Fe2CaSi2 (I4/mmm) by r²SCAN -> bulk elastic modulus 106 GPa
CuKTe (P63/mmc) by r²SCAN+rVV10 -> bulk elastic modulus 35 GPa
Mo2PrSi2C (P4/mmm) by PBE -> bulk elastic modulus 171 GPa
GaOHF2 (Cc) by r²SCAN+rVV10 -> bulk elastic modulus 81 GPa
ThPO4I (Cmcm) by r²SCAN+rVV10 -> bulk elastic modulus 105 GPa
LiLuGe (P-62m) by r²SCAN -> bulk elastic modulus 68 GPa
Fe2LuP2 (I4/mmm) by r²SCAN -> bulk elastic modulus 181 GPa
Ni4HfCaSi4 (P4/mmm) by r²SCAN -> bulk elastic modulus 144 GPa
α-cadmium diphosphide by r²SCAN -> bulk elastic modulus 62 GPa
Sn3CuY3Li2 (Amm2) by r²SCAN -> bulk elastic modulus 61 GPa
BeB2 (F-43m) by r²SCAN -> bulk elastic modulus 222 GPa; vs experiment: BeB2 (phase not stated): bulk modulus 163 GPa (ceramic, contains small amount of Be2B, density 2.25 g/cm3)
In5IrLu (P4/mmm) by r²SCAN -> bulk elastic modulus 85 GPa